DFT results

In3NPAs (#156), sulfur incorporated on the nitrogen sublattice (S_N), 1/4 substitution | DFT (PBE) | unit-cell parameter a 4.144 Å | cell parameter along the c axis 10.04 Å | average of the 4 shortest interatomic distances from the doping site 2.738 Å | relative change in volume per atom 4.722 %
CaMgH4 (#11) | DFT (PBE) | unit-cell parameter a 5.863 Å | length of lattice vector b 3.652 Å | cell parameter along the c axis 6.110 Å
GeBi2Sb2Te7 (#164) | rev-vdW-DF2 | unit-cell parameter a 4.348 Å | cell parameter along the c axis 23.77 Å
ZrMn4Al8 (#139) | r2SCAN meta-GGA | unit-cell parameter a 8.639 Å | cell parameter along the c axis 4.840 Å
ordered AlAs0.5Sb0.5 (#115), tin incorporated on the antimony sublattice (Sn_Sb), 1/8 substitution | DFT (PBEsol) | unit-cell parameter a 4.182 Å | cell parameter along the c axis 5.954 Å | average of the 4 shortest interatomic distances from the doping site 2.614 Å | relative change in volume per atom 0.096 %
Cs2LiInCl6 (Fm-3m) | DFT (PBEsol) | unit-cell parameter a 10.21 Å
NaLiGa2Te4 (I-4) | DFT (PBEsol) | unit-cell parameter a 6.756 Å | cell parameter along the c axis 11.11 Å | crystal density 4.454 g cm⁻³ | mean distance to the closest neighbouring atom 2.692 Å | shortest interatomic distance d_min 2.612 Å
luzonite-type In0.75Ga0.25As (#215) | DFT (PBEsol) | unit-cell parameter a 5.982 Å | crystal density 5.536 g cm⁻³ | mean distance to the closest neighbouring atom 2.543 Å | avg. distance from In to its 4 NNs 2.624 Å
chalcopyrite CuGaS2 | DFT (PBEsol) | unit-cell parameter a 5.280 Å | cell parameter along the c axis 10.48 Å [expt.: a = 5.36 Å (298 K)]
In3Ga3PAs5 (#25), sulfur incorporated on the arsenic sublattice (S_As) (site 2 of 3), with 10% sulfur | r2SCAN meta-GGA | unit-cell parameter a 4.131 Å | length of lattice vector b 12.48 Å | cell parameter along the c axis 5.866 Å | average of the 4 shortest interatomic distances from the doping site 2.574 Å | relative change in volume per atom 0.563 %
In6P5As (#1), sulfur incorporated on the phosphorus sublattice (S_P) (site 4 of 5), 1/10 substitution | DFT (PBE) | unit-cell parameter a 4.283 Å | length of lattice vector b 7.370 Å | cell parameter along the c axis 11.23 Å | average of the 4 shortest interatomic distances from the doping site 2.683 Å | relative change in volume per atom 1.557 %
ordered Sn0.375Si0.625 (#6) | r2SCAN meta-GGA | unit-cell parameter a 7.192 Å | length of lattice vector b 4.130 Å | cell parameter along the c axis 13.75 Å | cell angle beta (conventional cell) 99.91 °